Q: What does MACE-MPA-0+D3(BJ) (machine-learned potential) give for K7RbPd4S4Se4 (space group P1)?
A: The average volume per atom is 25.1 A^3/atom.

Task: estimate the rSCAN result for Al2GeO6Si (space group P31m).
Answer: average volume per atom 11.3 A^3/atom

Task: estimate the r2SCAN result for CaCu2La2O6 (space group I4/mmm).
Answer: average volume per atom 12.7 A^3/atom

Q: What does PBEsol give for Mo5Nb3 (space group Im-3m)?
A: The average volume per atom is 16.0 A^3/atom.